Calculated properties

According to r²SCAN+U, LaCeO₂Cl₂ [P4mm] has a volume of 19.4 A^3/atom.